First-principles data

| Formula | Space group | Theory | Result |
|---|---|---|---|
| LaSb2Se6Tl3 | #12 | r2SCAN+rVV10 | average Bader charge of Tl 0.54 e; average Bader charge of La 1.81 e; average Bader charge of Sb 1.04 e; average Bader charge of Se -0.92 e |
| AlC3S6Ta6 | #12 | r2SCAN | average Bader charge of Al 2.37 e; average Bader charge of Ta 1.83 e; average Bader charge of C -2.04 e; average Bader charge of S -1.21 e |